DFT results

RbMg4Sb3 (space group P4/mmm) (at 2 GPa) was studied in DFT-PBEsol, where its lowest ω_opt(Γ) (< 0 if imaginary) equals 58.63 1/cm.